Computed values

According to r2SCAN, scandium orthoaluminate [P2_1/m] has a field gradient Vzz (Sc) of -2.65 ×10²¹ V/m², a field gradient's asymmetry (Sc) of 0.91, a quadrupole coupling size (Sc) of 14.1 MHz, a highest NQR line (Sc) of 2.75 MHz, a field gradient Vzz (Al) of -1.01 ×10²¹ V/m² and a field gradient's asymmetry (Al) of 0.35.

At the r2SCAN level, Y4NiTe [Pnma] shows a field gradient Vzz (Ni) of 4.63 ×10²¹ V/m², a field gradient's asymmetry (Ni) of 0.61, a quadrupole coupling size (Ni) of 18.1 MHz, a highest NQR line (Ni) of 9.62 MHz, a field gradient Vzz (Te) of -12.0 ×10²¹ V/m² and a field gradient's asymmetry (Te) of 0.51.

At the r2SCAN level, Ca4RhAg [P4/mmm] shows a field gradient Vzz (Ag) of -0.66 ×10²¹ V/m² and a field gradient's asymmetry (Ag) of 0.00.

At the r2SCAN+rVV10 level, Sr8AsN4 [C2/m] shows a field gradient Vzz (As) of -17.1 ×10²¹ V/m², a field gradient's asymmetry (As) of 0.05, a quadrupole coupling size (As) of 128 MHz and a highest NQR line (As) of 64.2 MHz.

At the r2SCAN level, Y4NiPd3 [Pm] shows a field gradient Vzz (Ni) of -3.31 ×10²¹ V/m², a field gradient's asymmetry (Ni) of 0.47, a quadrupole coupling size (Ni) of 13.0 MHz and a highest NQR line (Ni) of 6.72 MHz.

According to r2SCAN, SrRhZnGa [R3m] has a field gradient Vzz (Sr) of -8.09 ×10²¹ V/m², a field gradient's asymmetry (Sr) of 0.00, a quadrupole coupling size (Sr) of 59.7 MHz, a highest NQR line (Sr) of 9.94 MHz, a field gradient Vzz (Rh) of 7.54 ×10²¹ V/m² and a field gradient's asymmetry (Rh) of 0.00.

According to r2SCAN, GdInF6 [Fm-3m] has a field gradient Vzz (Gd) of 0.00 ×10²¹ V/m², a field gradient Vzz (In) of 0.00 ×10²¹ V/m², a field gradient Vzz (F) of 8.84 ×10²¹ V/m² and a field gradient's asymmetry (F) of 0.00.

According to r2SCAN+rVV10, GdRhI [P-3m1] has a field gradient Vzz (Gd) of -6.57 ×10²¹ V/m², a field gradient's asymmetry (Gd) of 0.01, a quadrupole coupling size (Gd) of 202 MHz, a highest NQR line (Gd) of 101 MHz, a field gradient Vzz (Rh) of 1.00 ×10²¹ V/m² and a field gradient's asymmetry (Rh) of 0.17.